First-principles data

ScHf2B6 (P6/mmm) by DFT (r2SCAN) => lattice constant a 5.432 Å, lattice constant c 3.490 Å, density 8.692 g/cm³, mean distance to the nearest neighbour 2.044 Å
Al4GeO8 (C2/m) by DFT (r2SCAN) => lattice constant a 11.73 Å, lattice constant b 2.911 Å, lattice constant c 9.144 Å, density 3.989 g/cm³, mean distance to the nearest neighbour 1.793 Å, β of the conventional cell 124.6 ° [observed: Al4GeO8 (phase not stated): density 3.63 g/cm³]